Calculated properties

Crystal, Functional, Remark, Result
Cu(111) on Ca-ended CaZrO3(010) (orthorhombic perovskite structure), r²SCAN+rVV10 with HSE06 band edges, -, n-type Schottky barrier 2.23 eV
MgSb2O6 (101) covered by W2C (010), r²SCAN+rVV10 with HSE06 band edges, this method failed a lab check: a barrier's change between two metals on one substrate, n-type Schottky barrier -0.132 eV; p-type Schottky barrier 3.40 eV